First-principles data

compound & symmetry & theory & remark & mixing energy relative to CdIn2Se4 and CdIn2S4 in the I-4 structure [meV atom⁻¹] \\
\hline
In2CdSe2S2 & C2, monoclinic & rSCAN & doubtful: it includes the strain energy of another functional's geometry & 2.767 \\